DFT results

crystal	symmetry	system	functional	remark	net μ_spin per cell [μ_B]	largest on-site spin moment [μ_B]
LiH2OBr	Cmcm	Te substituting for Br, 25% Te	revPBE+D3(BJ)	doubtful	0.332	0.271
AgI	F4̄3m, #216	Co_Ag, 1-in-16 replacement	r²SCAN+rVV10	doubtful: the moment doesn't fit the electron count, so bands are partly filled on this k-mesh	2.25	2.066
In2Ga2Se3Te	P3m1	P substituting for Se (site 3 of 3), 16.7% P	rSCAN	doubtful	0.110	0.025
MgZn2In2O6	R3m	N substituting for O (next to 1 In and 3 Zn), 16.7% N	GGA-PBEsol	doubtful	0.357	0.109
YLu₂F₉	P3̄m1, #164	neutral Hᵢ, supercell size: 36 atoms	GGA-PBEsol	doubtful	1.005	0.254
In₂Ga₂N₃As	Pm, #6	neutral V_N (site 3 of 3), supercell size: 32 atoms	RPBE	doubtful	0.154	0.021
Hf₃N₄	I4₁/amd, #141	Bi_Hf (4-fold site), 1-in-12 replacement	LAK	doubtful	0.000	0.000
InAl₃Ga₂N₆	Cm, #8	Pb_In, 1-in-4 replacement	optB88-vdW	doubtful: the moment doesn't fit the electron count, so bands are partly filled on this k-mesh	0.889	0.152
MgCdCl₄	C2/m, #12	Li_Cd, 1-in-6 replacement	PBE+D3(BJ)	doubtful: the moment doesn't fit the electron count, so bands are partly filled on this k-mesh	0.854	0.060
cristobalite-like BPO₄	-	Cd_B, 1-in-5 replacement	r2SCAN meta-GGA	-	1	0.089
ScTaS₆	Pm, #6	neutral V_Sc, supercell size: 32 atoms	rev-vdW-DF2	doubtful	0.240	0.047
Sc₃Ga₂AlN₆	Cm, #8	neutral V_Ga (site 1 of 2), supercell size: 36 atoms	r2SCAN meta-GGA	-	3	0.565